yttrium dicarbide [#12]
functional: BLYP
DOS near EF (about ±0.2 eV): 0.112 states/eV per atom

TaNb4Ru5 [#10], +1.6% uniaxial strain along [001]
functional: revTPSS
DOS near EF (about ±0.2 eV): 0.667 states/eV per atom

TaSn [P63/mmc]
functional: vdW-DF-cx
DOS near EF (about ±0.2 eV): 1.120 states/eV per atom

ZrTa3Si2 [Fmm2]
functional: SCAN
DOS near EF (about ±0.2 eV): 0.567 states/eV per atom